DFT results

Compound	Symmetry	Case	Functional	Remark	Result
Hg₂BeS₃	Cmc2₁	-	HSE	-	ΔHf -0.5 eV/atom
AlGaAsSb	R3m	neutral As-on-Sb antisite defect (next to 1 Al and 3 Ga), 32-atom simulation cell	r²SCAN	-	mean outward NN displacement Δr around the defect -0.119 Å; largest displacement of a host atom 0.135 Å
FeMoO4	F-43m	Ta substituting for Mo, 1 in 4	r²SCAN	-	unit-cell edge length a 8.494 Å; average bond length at the dopant site (4 nearest neighbors) 1.840 Å; volumetric strain based on volume per atom 0.527 %
AlCu₂Ti	P2/m	neutral Ti-on-Al antisite defect, 36-atom simulation cell	r²SCAN	-	average DOS within approximately ±0.4 eV of the Fermi level 0.782 states/eV per atom
CuPd₃	P6₃/mmc	(0001) face, thickness t = 4.4 Å	BEEF-vdW	-	work function 5.3 eV
Au4In5Sn3	I-42m	Hg substituting for In (site 3 of 3), 10% Hg	HISS	-	average DOS within approximately ±0.4 eV of the Fermi level 0.268 states/eV per atom
In₃Pd₄Mg₂	P3̄m1	-	GGA-PBEsol	-	calculated energy gap 0.0 eV
AgPS	Pnma	Se substitutional on S, substituted fraction x = 1/8	evGW@r2SCAN	-	calculated largest Eg near the Fermi energy 0.747 eV; calculated gap between the highest occupied and lowest unoccupied levels 0.747 eV
Y₄N₂Te₃	C2/m	-	PET-MAD-S 1.6 (machine-learned potential)	without LO-TO splitting	highest phonon wavenumber at q = 0 (without LO–TO splitting) 628 cm⁻¹
TlAuS₂	P4/mbm	Co substitutional on Au, substituted fraction x = 1/8	GGA-PBEsol	-	substitution energy 0.0 eV
LaMg₃	P6₃/mmc	(0001) face, thickness t = 5.2 Å	r²SCAN	-	surface energy 0.8 J m-2
ScYTe₃	P2₁/m	-	HSE	-	shortest interatomic distance d_min 2.889 Å